According to PBE, GaP (space group P63mc) (on the lattice of InP) (remark: doubtful) has an elastic modulus C44 of 29.68 GPa, a VRH Poisson's ratio of -0.044, a polycrystalline longitudinal elastic wave velocity vl of 4.416 km s⁻¹, a transverse acoustic velocity vT in polycrystalline form of 3.187 km s⁻¹ and a θD^el of 344.1 K. In the lab, unstrained GaP (F-43m) shows a Poisson's ratio of 0.305 (298 K), a longitudinal speed of sound of 6.32 km/s (298 K) and a transverse speed of sound of 3.75 km/s. In the lab, unstrained GaP (zincblende, F-43m) shows a Debye temperature of 445 K.

According to MACE-MPA-0 (machine-learned potential), Au2PbSnO4 (space group P-3m1) has an elastic modulus C44 of 17.09 GPa.

At the EAM (force field) level, Co2CuAg (space group P3m1) shows an elastic modulus C44 of 34.06 GPa, a VRH Poisson's ratio of 0.366, a polycrystalline longitudinal elastic wave velocity vl of 4.551 km s⁻¹, a transverse acoustic velocity vT in polycrystalline form of 2.095 km s⁻¹ and a θD^el of 298.6 K.

According to GFN1-xTB (tight binding), Ge11Sn (space group P3m1) has an elastic modulus C44 of 25.01 GPa.